DFT results

Formula	Symmetry	System	observed	Method	Remark	Highest phonon wavenumber at q = 0 (without LO–TO splitting) [cm⁻¹]
WAg₂	#71	-	-	EAM (force field)	without LO-TO splitting	156
Ti₃O	#167	-	-	MACE-MPA-0 (machine-learned potential)	without LO-TO splitting	380
ZnPd₅As	#123	fixed MgPd₅As cell	-	GGA-PBEsol	without LO-TO splitting	235
CuGeBi	#216	-	-	optB88-vdW	without LO-TO splitting	118
OsPt4	I4/m	-	-	HSE	without LO-TO splitting	190
Ti3Ir	Cmcm	-	-	PET-OMAD-S (machine-learned potential)	without LO-TO splitting	299
RbK2TeF	P4/mmm	-	-	SevenNet-0 (machine-learned potential)	without LO-TO splitting	202
Pb₂SrS₃	#164	-	-	MACE-MPA-0 (machine-learned potential)	without LO-TO splitting	273
GaAl2As2Sb	I-4m2	at 1.5 GPa	-	GGA-PBEsol	without LO-TO splitting	373
cotunnite hafnium oxide	-	-	HfO2 (monoclinic, P21/c): highest zone-centre phonon = 774 cm⁻¹ (highest Raman-active mode, Raman spectroscopy)	HSE	without LO-TO splitting	713
C15 ZrCr2	Fd-3m	-	-	SevenNet-l3i5 (machine-learned potential)	without LO-TO splitting	316
Rh₄Co	#87	-	-	MACE-MPA-0 (machine-learned potential)	without LO-TO splitting	204